Computed values

formula, system, method, remark, result
Cl loss from SiClI* to give SiI* and Cl* on the Si-terminated (210) facet of TiSi (axis convention b < c < a), -, harmonic transition-state theory on optB88-vdW//rev-vdW-DF2, the same calculation in rev-vdW-DF2 missed its lab check on barriers, "log10(k_f/s⁻¹) at 200 °C 11.1; log10(k_f/s⁻¹) at 300 °C 11.5; log10(k_f/s⁻¹) at 400 °C 11.7; log10 of the reverse rate constant in s⁻¹ at 300 °C, per site at unit coverages 11.4"
gas-phase dissociative attachment (e + AlF(OH)2 → OH + AlF(OH)⁻), -, B2GP-PLYP-D3(BJ)//ωB97X-D3(BJ), not checked against measurements, thermochemical threshold at 0 K 3.88 eV
amorphous InGaZnO4 (cooled at 3 K/ps), "Ga atom (bonded to 4 O; 3.93 Å from the defect) at an O vacancy holding one H (charge -1; as H on metal; the missing O was bonded to 1 In and 2 Ga; nearest metals Ga at 1.6 Å, In at 1.6 Å, Ga at 2.2 Å, In at 3.1 Å and Ga at 3.6 Å)", r²SCAN, "such values missed their lab check; a learned potential made the glass; metals trap two of the electrons, and in HSE06 such forms are almost never as stable as charge +1", ⁷¹Ga quadrupole coupling C_Q (eQV_zz/h) 25.7 MHz; quadrupole asymmetry parameter η 0.31
interstitial H in amorphous In-Ga-Zn oxide (In:Ga:Zn = 1:3:6), "154-atom sample no. 8, Fermi level at the conduction band minimum, against ½H2", HISS, a learned potential made the glass; not checked against measurements, "minimum formation energy among the sites for charge +1 -0.49 eV; defect formation energy at the lowest-energy site (q = -1, only the hydride counted for q = -1) 0.11 eV"
"amorphous Si3N4 with 4.3 NH2 and 4.3 NH per nm², carrying the product of Mo(C6H6)2 → Mo(C6H6)* + C6H6", "reaction Mo(C6H6)* + H2 → Mo(H2)* + C6H6 (with the co-reactant's H-H bond parted), 1.16 nm² cell", HSE06-D3(BJ)//r2SCAN+rVV10, not checked against measurements; a higher saddle may lie on the way; a lower path may exist; a structure isn't fully relaxed; includes a rearrangement of the surface; its edge-sharing tetrahedra may be unusually reactive; its electronic state is in doubt; one patch of a glass that a learned potential made; the adsorbed molecule has a nearly broken bond; the precursor's own reaction is doubtful; the products lie above the transition state; the saddle may be that of another motion; the slab has a lower form, transition-state energy relative to the adsorbed state 2.08 eV
interstitial H near the interface of amorphous HfO2 on amorphous Al2O3, "0.3 Å into the amorphous Al2O3 from interface 2, bonded to 1 O at charge +1, bonded to 2 Hf at charge -1, Fermi level at the VBM of amorphous HfO2, against H2 molecules", HSE06, one site in one model; not checked against measurements, defect formation energy in charge state 0 2.42 eV
"transfer of CH2CHCHCH from adsorbed Ru(CH2CHCHCH) to the Ru(10-15) surface, leaving a Ru adatom", -, rev-vdW-DF2, -, Ru-C bond length in the transition state (breaking bond) 2.61 Å; magnitude of the TS imaginary frequency with the slab atoms held fixed 145 cm-1; Bader charge on the adsorbate in the transition state (net) -0.61 e; zero-point energy correction to the forward activation energy -0.05 eV
the gas-phase reaction AlMeCl2 + H2O → AlMeCl(OH) + HCl, -, transition-state theory on PBE0-D3(BJ)//ωB97M-V, not checked against measurements; the saddle lies below the separated products; the reactants first form a complex; the barrier from the reactants' complex may be much higher, base-10 logarithm of the per-molecule reaction rate in s⁻¹ at 200 °C and p(co-reactant) = 100 Pa 3.7; base-10 logarithm of the per-molecule reaction rate in s⁻¹ at 300 °C and p(co-reactant) = 100 Pa 3.5; base-10 logarithm of the per-molecule reaction rate in s⁻¹ at 400 °C and p(co-reactant) = 100 Pa 3.4